Calculations on Co6PtNi in P-6m2 (-1% uniaxial strain along [11-20]) with DFT (PBEsol) yield a volume of 11 Å³ per atom.